Calculations on the Si_Ga-Zn_Ga complex in InGaZnO4 (space group P2/m) (C1-symmetry configuration with q = 0, row-wise Ga–Zn order) with HSE06 at r²SCAN's lattice yield an interatomic distance d_Si–O from the defect Si, averaged over 4 adjacent O atoms of 1.655 Å. With r²SCAN+rVV10, we obtain for the band of the antisymmetric C-H stretch of CH3 bonded to N (the higher in wavenumber of 2 such; one mode per cell) at the reacting site after the step O-Hf(C5H5)(NMe2)2* → O-HfH(C5H5)(NMe2)* + MeN=CH2 (earlier: HfCp(NMe2)3 binds at O-H and loses NMe2 as HNMe2) on OH-terminated α-cristobalite SiO2(101) with 4.9 single Si-OH groups per nm² (slab model with a cell area of 1.6 nm²) (remark: such values missed their lab check in r2SCAN+rVV10; the product may have lower forms) a harmonic wavenumber of 3110 cm⁻¹, an anharmonic vibrational frequency in the Morse approximation of 2975 cm⁻¹ and a ν̃_harm with H replaced by ²H of 2300 cm⁻¹.